compound, symmetry, system, theory, remark, result
orthorhombic Ba3SrSbBr5, "Imm2, orthorhombic", -, PET-OMat-S+D3(BJ) (machine-learned potential), -, formation energy -2.1 eV/atom
Cu2ZnSiSe4, I-42m, -, DFT-PBEsol, -, volume 21 Å³/atom
tetragonal CsLiS, "P4/nmm, tetragonal", -, DFT (LDA), doubtful, hole mass (harmonic mean over directions) 1.196 m_e
WRu2VC4, Pmm2, -, LDA+SOC, doubtful: it includes the strain energy of another functional's geometry, formation energy 0.0 eV/atom
B5N2P2Sb, R3m, -, DFT-HSE06, -, calculated band gap 0.0 eV
tetragonal In5AsSb4, "I-4, tetragonal", -, DFT-PBEsol, -, volume 33 Å³/atom
hexagonal SrCu2, "P6/mmm, hexagonal", -, DFT-PBEsol, -, density of states within about 0.2 eV of the Fermi level 0.384 states/eV per atom; mean Fermi velocity 6.912 10⁵ m/s; shear modulus (Hill average) 24.61 GPa; Young's modulus (Hill average) 63.93 GPa; elastic constant C11 96.30 GPa; elastic constant C12 47.53 GPa
cubic CaLaPt4, "F-43m, cubic", -, MACE-MPA-0 (machine-learned potential), -, longitudinal speed of sound in a polycrystal 3.823 km/s; transverse speed of sound in a polycrystal 1.917 km/s; elastic Debye temperature 236.8 K
cubic CoNiZnSn, "F-43m, cubic", -, DFT-PBEsol, -, lowest optical phonon at the zone centre (negative if imaginary) 155.1 cm⁻¹
Li3MoO3F3, R3, at 4.5 GPa, HSE06+BSE, -, binding energy of the lowest direct exciton 2.840 eV; energy of the lowest bright exciton 4.177 eV; refractive index at 589 nm with excitons 1.823
In3AlAs2Sb2, P3m1, -, DFT-PBEsol, -, bulk modulus 50 GPa
monoclinic In5GaAsPSb4, "Cm, monoclinic", -, DFT (LDA), -, volume 30 Å³/atom
orthorhombic TaNb2Si6, "C222, orthorhombic", -, DFT (LDA), doubtful: it includes the strain energy of another functional's geometry, formation energy -0.6 eV/atom
cubic Mg3GeO, "Pm-3m, cubic", -, DFT-PBEsol, -, longitudinal speed of sound in a polycrystal 6.685 km/s; transverse speed of sound in a polycrystal 4.093 km/s; elastic Debye temperature 546.7 K
CdHfN2, I-42d, on the lattice of ZnHfN2, DFT-PBEsol, -, lowest optical phonon at the zone centre (negative if imaginary) 61.81 cm⁻¹; mean electronic relative permittivity 6.974; long-wavelength refractive index (mean over directions) 2.641; birefringence (extraordinary less ordinary index) 0.086
Co3Si, P63/mmc, +2.4% uniaxial strain along [0001], DFT-PBEsol, -, volume 10 Å³/atom